Calculated properties

TaWS3Se [P1], Cl_Se center (next to 2 Ta and 1 W), 1 out of 4 by LDA -> DOS within ~0.4 eV of E_F 0.376 states/eV per atom
paramontroseite vanadium dioxide [Pnma], P_V center, 1 out of 8 by PBEsol -> DOS within ~0.4 eV of E_F 0.473 states/eV per atom, spin polarisation near the Fermi level 88.74 %, M_tot per cell 8 μB, largest atomic spin magnetic moment 1.056 μB
Al4Ta2C5 [C2/m], V_C[0] center (next to 4 Al), 33-atom supercell by HSE06 -> DOS within ~0.4 eV of E_F 0.105 states/eV per atom
Mg3Pd2Ag3 [P-62m], H_i[0] center, 24-atom supercell by PBEsol -> DOS within ~0.4 eV of E_F 0.312 states/eV per atom
Fe4GaGe3 [R3], Si substituting for Ge, 1 in 12 by r2SCAN -> DOS within ~0.4 eV of E_F 0.565 states/eV per atom, spin polarisation near the Fermi level -37.89 %, M_tot per cell 30.23 μB, largest atomic spin magnetic moment 2.219 μB
Cu2Si [P-62m] by MVS -> DOS within ~0.4 eV of E_F 0.234 states/eV per atom
YPt3P [Pm], As_P center, 1 out of 6 by HSE06 -> DOS within ~0.4 eV of E_F 0.368 states/eV per atom
NbW2Mo8 [C2/m] by r2SCAN -> DOS within ~0.4 eV of E_F 0.521 states/eV per atom
Nb2Mo3N5 [P-6m2], S substituting for N (site 3 of 3), 1 in 20 by r²SCAN+SOC -> DOS within ~0.4 eV of E_F 0.407 states/eV per atom
Ta5Pd [P-1] by r2SCAN -> DOS within ~0.4 eV of E_F 0.723 states/eV per atom, arithmetic mean of the Voigt and Reuss shear moduli 70.67 GPa, Young's modulus (Voigt–Reuss–Hill average) 190.7 GPa, isotropic Poisson ratio (VRH) 0.349, longitudinal sound velocity v_l (polycrystalline) 4.363 km/s, transverse wave speed c_T in a polycrystalline solid 2.101 km/s
CrPd5Te [P4/mmm] by PBEsol (remark: not the ground state) -> DOS within ~0.4 eV of E_F 0.837 states/eV per atom, spin polarisation near the Fermi level 62.75 %, largest atomic spin magnetic moment 3.252 μB
SrCu4Sn2 [I4/mcm], Ba_Sr center, 1 out of 4 by HSE06 -> DOS within ~0.4 eV of E_F 0.252 states/eV per atom
WTi2Si2C5 [R3m], Si_W[0] center, 40-atom supercell by r²SCAN+SOC (remark: doubtful: the average over energy may be far from the value at the Fermi level itself, and can even change the other way) -> DOS within ~0.4 eV of E_F 0.234 states/eV per atom
TaNb2CrN2 [P4/nmm] by PBEsol -> DOS within ~0.4 eV of E_F 0.542 states/eV per atom, arithmetic mean of the Voigt and Reuss shear moduli 124.1 GPa, Young's modulus (Voigt–Reuss–Hill average) 325.5 GPa, C11 451.8 GPa, C12 244.4 GPa, C13 188.6 GPa
TiAu4 [I4/m] by LDA (remark: doubtful: the average over energy may be far from the value at the Fermi level itself, and can even change the other way) -> DOS within ~0.4 eV of E_F 0.757 states/eV per atom
TaMo7Ga4C4 [C2/m], close dopant pair by r2SCAN -> DOS within ~0.4 eV of E_F 0.545 states/eV per atom, pairwise interaction energy ΔE_int (positive = repulsive) -0.013 eV
W5MoAl2 [P-4m2], Ge substituting for Al, 1 in 8 by PBEsol -> DOS within ~0.4 eV of E_F 0.413 states/eV per atom
CaNb3O6 [Immm], Cl_O center (site 3 of 3), 1 out of 24 by mBEEF -> DOS within ~0.4 eV of E_F 0.292 states/eV per atom
CeCoSi2 [Cmcm] by r²SCAN+SOC -> DOS within ~0.4 eV of E_F 1.208 states/eV per atom
Mg4La2IrRh [Amm2], Li_Mg center (next to 2 Ir, 5 La, 4 Mg and 1 Rh), 1 out of 12 by SCAN+rVV10 -> DOS within ~0.4 eV of E_F 0.613 states/eV per atom
PtIn6 [P4/mmm], V_Pt[0] center, 28-atom supercell by HSE03 -> DOS within ~0.4 eV of E_F 0.427 states/eV per atom
Co2Si [Pnma], Pt substituting for Co (site 1 of 2), 1 in 16 by HSE06 -> DOS within ~0.4 eV of E_F 0.254 states/eV per atom, spin polarisation near the Fermi level -6.47 %, M_tot per cell 15.64 μB, largest atomic spin magnetic moment 1.635 μB
Cs2La2Bi2S [I4/mmm] by HSEsol -> DOS within ~0.4 eV of E_F 0.315 states/eV per atom
Mg3PdGa2Al3 [P31m], V_Ga[0] center, 27-atom supercell by HSE06 -> DOS within ~0.4 eV of E_F 0.295 states/eV per atom